DFT results

With a mean-field microkinetic model on optB88-vdW//rev-vdW-DF2 (worse than guessing on published processes), we obtain for the thermal ALD cycle Co₂(CO)₈ → purge → SiCl₄ → purge → H₂ → purge for CoSi₂ on the Si-terminated (111) surface of CoSi₂ (doses: 10 Pa for 2 s then 100 Pa for 10 s then 100 Pa for 10 s, with 5 s purges) (remark: this model missed its lab check; growth from the precursor alone may be false; the model has no sink for the precursor's carbon, so any that stays limits growth; self-limited growth, off the film's composition; not yet steady) a net growth per cycle (GPC) of Co at 300 °C of 0.53 atoms/nm² and a net growth per cycle (GPC) of Si at 300 °C of 0.0062 atoms/nm².